DFT results

Cu5Al [#156], Zn_Al (site 1 of 2), 16.7% Zn substitution
functional: DFT (r2SCAN)
density of states within about 0.4 eV of the Fermi level: 0.294 states/eV per atom

SbSe2 [#12]
functional: r2SCAN+D3(BJ)
mean distance from Sb to its 5 nearest neighbours: 2.824 Å

LaTi2Rh2 [#139]
functional: DFT (r2SCAN)
volume: 19.9 Å³/atom

Ba2Au3 [#166], V_Ba⁰, 35 atoms per supercell
functional: TM
density of states within about 0.4 eV of the Fermi level: 0.507 states/eV per atom

IrCo9 [#187]
functional: DFT (r2SCAN)
density of states within about 0.4 eV of the Fermi level: 0.856 states/eV per atom
spin polarisation near the Fermi level: -57.74 %
largest spin moment on one atom: 1.965 μB

InGa3PAs3 [P3m1], Se substituting for P, 1 in 4
functional: GAM
calculated gap between filled and empty levels: 0.000 eV

Rh5Pt7 [#12], Ir_Pt (next to 6 Pt and 6 Rh), 1/21 substitution
functional: r2SCAN+SOC
density of states within about 0.4 eV of the Fermi level: 1.454 states/eV per atom

La3Ru2Cu4 [C2/m], (110) surface, 7.8 Å film
functional: DFT-PBEsol
surface energy: 1.18 J/m2

LaMn2Al2C [#123]
functional: GAM
density of states within about 0.4 eV of the Fermi level: 0.679 states/eV per atom
spin polarisation near the Fermi level: 12.40 %
largest spin moment on one atom: 2.538 μB

BaPb2I6 [R-3m], neutral I-on-Pb antisite, 36-atom cell, from the pure elements
functional: HSE06+D3(BJ)
remark: doubtful: it includes the strain energy of another functional's geometry
formation energy: 2.73 eV

RbK2LaI6 [#146], La_K⁰ (site 2 of 2), 30-atom simulation cell, with respect to the elemental phases
functional: DFT (r2SCAN)
formation energy: 1.66 eV

Cd3Al2GaBi3Te3 [#8]
functional: SevenNet-l3i5 (machine-learned potential)
volume: 35.0 Å³/atom